Simulation summary

1. Br3 Li1 Pb1 (R3c, rhombohedral), gap: HSE06, wavelength: 589, thickness: 500: PBE with spin-orbit coupling, by independent particles and with the shift to HSE06's gap, at 589 nm index of refraction at λ = 589 nm with spin–orbit interaction (if hν is below the direct bandgap) 2.32, optical birefringence at λ = 589 nm (spin-orbit interaction included, provided ħω is below the direct bandgap) 0.081
2. AlTiTaO6 (P42nm): HSE06 mean atomic volume 10 Å³/atom
3. Cl6 Cs2 K1 Y1 (Fm3̄m, cubic): r²SCAN+rVV10 formation enthalpy -2.5 eV per atom
4. Ag2RuTaO6 (C2/c): r²SCAN net magnetization 0.0 Bohr magnetons per atom